Computed values

Q: What does r2SCAN give for Mg₃Pd₃GeSb₂ in P3m1 (species: O2)?
A: The exothermicity of the O₂ uptake reaction is 10.77 eV per molecule and the first-step O₂ uptake by mass is 1.0 %.

Q: What does r2SCAN give for CsCl-type MgHg (species: O2)?
A: The exothermicity of the O₂ uptake reaction is 10.99 eV per molecule and the first-step O₂ uptake by mass is 7.1 %.

Q: What does r2SCAN give for anti-CdI2-type Ti₂O (species: O2)?
A: The exothermicity of the O₂ uptake reaction is 10.52 eV per molecule and the first-step O₂ uptake by mass is 14.3 %.

Task: estimate the r2SCAN+rVV10 result for BaMgSbAs in I4/mmm (species: O2).
Answer: exothermicity of the O₂ uptake reaction 9.37 eV per molecule and first-step O₂ uptake by mass 4.5 %

Task: estimate the r2SCAN+U result for the aluminum titanium oxide AlTiO₃ in Pnma (species: O2).
Answer: exothermicity of the O₂ uptake reaction 8.32 eV per molecule and first-step O₂ uptake by mass 3.3 %

Q: What does r2SCAN give for the potassium rhodium phosphide KRh₂P₂ in I4/mmm (species: O2)?
A: The exothermicity of the O₂ uptake reaction is 7.62 eV per molecule and the first-step O₂ uptake by mass is 7.0 %.

Task: estimate the r2SCAN result for BaTl₂In₂ intermetallic in I4/mmm (species: O2).
Answer: exothermicity of the O₂ uptake reaction 7.81 eV per molecule and first-step O₂ uptake by mass 1.0 %